Simulation summary

Crystal & Case & Functional & Remark & Result \\
\hline
gaseous La(NMe2)2(OH) & name: bis(dimethylamido)(hydroxo)lanthanum & binary-encounter-Bethe (BEB) theory on Hartree-Fock orbitals with an ωB97M-V threshold & not checked against measurements & total electron-impact ionization cross section at 8 eV 0.169 Å²; total electron-impact ionization cross section at 10 eV 0.898 Å²; total electron-impact ionization cross section at 12 eV 1.87 Å²; total electron-impact ionization cross section at 15 eV 4.01 Å²; total electron-impact ionization cross section at 20 eV 8.72 Å²; total electron-impact ionization cross section at 30 eV 15.6 Å² \\
gaseous As(NMe2) & name: (dimethylamido)arsenic & binary-encounter-Bethe (BEB) theory on G0W0 levels//ωB97X-D3(BJ) & not checked against measurements; a ground state's spin is unsure & total electron-impact ionization cross section at 8 eV 0.132 Å²; total electron-impact ionization cross section at 10 eV 0.734 Å²; total electron-impact ionization cross section at 12 eV 1.59 Å²; total electron-impact ionization cross section at 15 eV 3.02 Å²; total electron-impact ionization cross section at 20 eV 5.83 Å²; total electron-impact ionization cross section at 30 eV 9.70 Å² \\
gaseous Hf(NMe2)3(OH) & name: tris(dimethylamido)(hydroxo)hafnium & binary-encounter-Bethe (BEB) theory on Hartree-Fock orbitals with an ωB97M-V threshold & not checked against measurements & total electron-impact ionization cross section at 8 eV 0.0748 Å²; total electron-impact ionization cross section at 10 eV 1.06 Å²; total electron-impact ionization cross section at 12 eV 2.14 Å²; total electron-impact ionization cross section at 15 eV 4.58 Å² \\
gaseous Ni(dmap) & name: (1-dimethylamino-2-propoxo)nickel & binary-encounter-Bethe (BEB) theory on Hartree-Fock orbitals with an ωB97M-V threshold & not checked against measurements; Hartree-Fock's electronic state differs from DFT's, so it's rougher & total electron-impact ionization cross section at 8 eV 0.679 Å²; total electron-impact ionization cross section at 10 eV 1.60 Å²; total electron-impact ionization cross section at 12 eV 2.42 Å²; total electron-impact ionization cross section at 15 eV 3.90 Å²; total electron-impact ionization cross section at 20 eV 7.39 Å²; total electron-impact ionization cross section at 30 eV 12.9 Å² \\
gaseous HfH & name: hafnium monohydride & binary-encounter-Bethe (BEB) theory on G0W0 levels//ωB97X-D3(BJ) & not checked against measurements & total electron-impact ionization cross section at 8 eV 0.777 Å²; total electron-impact ionization cross section at 10 eV 2.06 Å²; total electron-impact ionization cross section at 12 eV 3.21 Å²; total electron-impact ionization cross section at 15 eV 4.73 Å²; total electron-impact ionization cross section at 20 eV 6.33 Å²; total electron-impact ionization cross section at 30 eV 7.62 Å² \\
gaseous TiCl2(NEtMe) & name: dichloro(ethylmethylamido)titanium & binary-encounter-Bethe (BEB) theory on Hartree-Fock orbitals with an ωB97M-V threshold & not checked against measurements; its ionization threshold is unsure & total electron-impact ionization cross section at 8 eV 0.00727 Å²; total electron-impact ionization cross section at 10 eV 0.161 Å² \\
gaseous Ag(MeCp) & name: (methylcyclopentadienyl)silver & binary-encounter-Bethe (BEB) theory on G0W0 levels//ωB97X-D3(BJ) & not checked against measurements & total electron-impact ionization cross section at 8 eV 0.363 Å²; total electron-impact ionization cross section at 10 eV 1.48 Å²; total electron-impact ionization cross section at 12 eV 2.58 Å²; total electron-impact ionization cross section at 15 eV 5.36 Å²; total electron-impact ionization cross section at 20 eV 10.1 Å²; total electron-impact ionization cross section at 30 eV 16.6 Å² \\
gaseous ReMe & name: methylrhenium & binary-encounter-Bethe (BEB) theory on G0W0 levels//ωB97X-D3(BJ) & not checked against measurements & total electron-impact ionization cross section at 8 eV 0.346 Å²; total electron-impact ionization cross section at 10 eV 1.14 Å²; total electron-impact ionization cross section at 12 eV 2.29 Å²; total electron-impact ionization cross section at 15 eV 3.99 Å²; total electron-impact ionization cross section at 20 eV 6.45 Å²; total electron-impact ionization cross section at 30 eV 9.22 Å² \\
gaseous GaMe(iBu) & name: isobutyl(methyl)gallium & binary-encounter-Bethe (BEB) theory on G0W0 levels//ωB97X-D3(BJ) & not checked against measurements & total electron-impact ionization cross section at 8 eV 0.201 Å²; total electron-impact ionization cross section at 10 eV 0.640 Å²; total electron-impact ionization cross section at 12 eV 1.27 Å²; total electron-impact ionization cross section at 15 eV 3.31 Å²; total electron-impact ionization cross section at 20 eV 7.66 Å²; total electron-impact ionization cross section at 30 eV 13.6 Å² \\
gaseous AlMe(NMe3) & name: methyl(trimethylamine)aluminium & binary-encounter-Bethe (BEB) theory on G0W0 levels//ωB97X-D3(BJ) & not checked against measurements & total electron-impact ionization cross section at 8 eV 0.967 Å²; total electron-impact ionization cross section at 10 eV 2.07 Å²; total electron-impact ionization cross section at 12 eV 3.17 Å²; total electron-impact ionization cross section at 15 eV 5.21 Å²; total electron-impact ionization cross section at 20 eV 9.29 Å²; total electron-impact ionization cross section at 30 eV 14.9 Å² \\
gaseous AsMe2(NEt2) & name: (diethylamino)dimethylarsine & binary-encounter-Bethe (BEB) theory on Hartree-Fock orbitals with an ωB97M-V threshold & not checked against measurements & total electron-impact ionization cross section at 8 eV 0.0322 Å²; total electron-impact ionization cross section at 10 eV 0.648 Å²; total electron-impact ionization cross section at 12 eV 1.45 Å²; total electron-impact ionization cross section at 15 eV 3.34 Å²; total electron-impact ionization cross section at 20 eV 8.31 Å²; total electron-impact ionization cross section at 30 eV 15.7 Å² \\
gaseous Ir(CO)(PMe3) & name: carbonyl(trimethylphosphine)iridium & binary-encounter-Bethe (BEB) theory on G0W0 levels//ωB97X-D3(BJ) & not checked against measurements & total electron-impact ionization cross section at 8 eV 0.279 Å²; total electron-impact ionization cross section at 10 eV 1.82 Å²; total electron-impact ionization cross section at 12 eV 3.54 Å²; total electron-impact ionization cross section at 15 eV 6.23 Å²; total electron-impact ionization cross section at 20 eV 11.7 Å²; total electron-impact ionization cross section at 30 eV 19.0 Å² \\